Simulation summary

According to r²SCAN+rVV10 on rescaled PBEsol geometries, the close-packed step with a triangular microfacet (type B) between (111) terraces of NiSi2 (fluorite structure, unreconstructed, terrace ending in a whole Si-Ni-Si layer, one layer high, from the vicinal (110) surface with terraces 4.4 Å wide, second lowest-energy edge termination in PBEsol at midway chemical potentials, whose least coordinated atom is Ni with 4 neighbours, with 1 fewer Si atom per period than the crystal and its terraces would have) (remark: rough, as it depends on the slab's thickness; such dipoles came out smaller than the few measured ones) has a dipole moment per step-edge period μ_step (positive for a work function decrease) of -0.034 D.

According to PBEsol, the loosely packed step along the [1-100] direction on the (0001) facet of Ru (P63/mmc, hexagonal) (unreconstructed monatomic steps, vicinal (11-28) surface, terrace width 5.4 Å, averaged over the two alternating steps) (remark: such dipoles came out smaller than the few measured ones) has a dipole moment per step-edge period μ_step (positive for a work function decrease) of 0.392 D.